Calculated properties

Formula & Space group & Theory & Unit-cell parameter a [Å] & c [Å] \\
\hline
Ag7Al & P4/mmm & DFT-r2SCAN & 4.093 & 8.106 \\
Ca2Pt4AgGa3 & P-4m2 & DFT-r2SCAN & 4.110 & 11.19 \\